Simulation summary

According to HSE06 on r2SCAN geometries, a Ga atom (neighbours O at 1.86, 1.96, 1.97, 2.03, 2.13 and 2.22 Å; nearest metal Ga at 2.93 Å; 3.04 Å from the defect) at interstitial H (charge 0; as H on metal; nearest metals Ga at 1.8 Å, Ga at 2.3 Å, Ga at 2.7 Å, Ga at 3.0 Å and Ga at 3.0 Å) in Ga₂O₃ with an amorphous structure (remark: a learned potential made the glass; this method's Ga and In couplings were 30 to 70% too small in two measured radicals; the isotropic part lacks core polarization; this form is never the stable one in HSE06) has an isotropic ⁶⁹Ga hyperfine coupling of -14.0 MHz, a principal ⁶⁹Ga hyperfine value (smallest in size) of -13.5 MHz, a principal ⁶⁹Ga hyperfine value (middle in size) of -14.1 MHz and a principal ⁶⁹Ga hyperfine value (largest in size) of -14.5 MHz.
According to HSE06 on r2SCAN geometries, a Ga atom (neighbours O at 1.84, 1.85, 1.85 and 1.86 Å; nearest metal Zn at 3.11 Å; 4.58 Å from the defect) at an O vacancy (charge +1; the missing O was bonded to 2 In, 1 Ga and 1 Zn; nearest metals Ga at 1.7 Å, Zn at 2.0 Å, In at 2.5 Å, In at 2.9 Å and Ga at 3.2 Å) in amorphous InGaZnO₄ with a low mass density of 5.53 g cm⁻³ (remark: not checked against measurements; a learned potential made the glass; this method's Ga and In couplings were 30 to 70% too small in two measured radicals; the isotropic part lacks core polarization; this form is never the stable one in HSE06) has an isotropic ⁶⁹Ga hyperfine coupling of 102 MHz, a principal ⁶⁹Ga hyperfine value (smallest in size) of 97.0 MHz, a principal ⁶⁹Ga hyperfine value (middle in size) of 98.0 MHz and a principal ⁶⁹Ga hyperfine value (largest in size) of 113 MHz.